DFT results

Formula; Space group; Functional; G_H [GPa]; E_VRH [GPa]; Poisson's ratio ν_H in the Hill approximation; Polycrystalline longitudinal sound velocity [km s⁻¹]; v_t (polycrystal) [km s⁻¹]; Debye characteristic temperature from elastic data [K]
Mo3Ta5; Pmm2, no. 25; EAM (force field); 81.94; 218.2; 0.332; 4.720; 2.370; 308.0